Calculated properties

With r2SCAN + T-matrix and Boltzmann transport, we obtain for B_In in ZnInGaO4 (R3m, no. 160) (ordered host, q = 0, B relaxes off-site to an interstitial-like position next to a vacancy, n_def = 1 × 10²⁰ cm⁻³) (remark: this method missed its lab check; the real, disordered material conducts heat much less well) a mean phonon-defect scattering rate from the mass change alone (1 THz) of 0.19 ns⁻¹.